At the r²SCAN level, Sc2ZnGa in Amm2 shows a volume of 19.3 Å³/atom.